Computed values

baddeleyite (ZrO2), Te_{O}, charge +1, spin 1/2, on the O site with 3 Zr at a mean 2.09 Å, about C1 symmetry, nucleus: O with 3 Zr at 2.07 to 2.22 Å, 3.03 Å from the atom with the most spin by r2SCAN on HSE06 geometries (remark: this charge is never the stable one; in a test radical the isotropic part was over 25% off the all-electron value) -> isotropic ¹⁷O hyperfine constant A_iso -7.67 MHz, A_dip(¹⁷O) (A∥ = A_iso + 2A_dip) -2.97 MHz
HfO2 (space group Pca21), N_{O}-N_{O} pair, charge +3, spin 1/2, on the O site with 3 Hf at a mean 2.10 Å and the O site with 4 Hf at a mean 2.18 Å, about C1 symmetry, nucleus: O with 3 Hf at 1.96 to 2.12 Å, 3.06 Å from the atom with the most spin by DD-PBE0 on HSE06 geometries (remark: the electron may be partly the host's own) -> isotropic ¹⁷O hyperfine constant A_iso -1.83 MHz, A_dip(¹⁷O) (A∥ = A_iso + 2A_dip) -3.90 MHz, atomic spin population (Voronoi partitioning) 0.025 electrons